Calculated properties

formula; space group; functional; ΔE_f [eV atom⁻¹]
Ca2AuO2Cl; R-3m; rSCAN; -2.4
Zn2Ca3As4; C2/m, #12; hybrid DFT (HSE06); -0.9
Pt2CoW2Si4; P3m1, #156; RPA@r2SCAN; 0.1
LiK4RbAs2; R-3m, #166; hybrid DFT (HSE06); -0.4